| Compound | Symmetry | System | Method | Theoretical band gap [eV] |
|---|---|---|---|---|
| TaNb₃O₈ | Cmmm, orthorhombic | +2% equibiaxial strain in (001) | DFT (PBEsol) | 0.00 |